First-principles data

With MACE-MPA-0 (machine-learned potential), we obtain for Sr2HfSe4 (space group I4/mmm, #139) an E_form of -1.64 eV per atom. With r2SCAN meta-GGA, we obtain for NaTaF6 (sodium hexafluorotantalate) (space group P42/mcm, #132) an average high-frequency dielectric constant of 2.107, a direction-averaged n(0) of 1.452 and an optical anisotropy Δn (n_e − n_o) of 0.006. Calculations on ordered Ge0.5Si0.5S2 (space group I-4, #82) with AM05 yield a computed bandgap of 2.43 eV. With DFT (PBEsol), we obtain for SrAg2Se2 (space group P-3m1) a reciprocal of the direction-averaged inverse hole effective mass of 0.167 mₑ, a modulus of rigidity (Hill average) of 17.25 GPa, a Young's modulus (Voigt–Reuss–Hill average) of 47.01 GPa, a second-order elastic constant C11 of 91.88 GPa and a second-order elastic constant C12 of 42.85 GPa.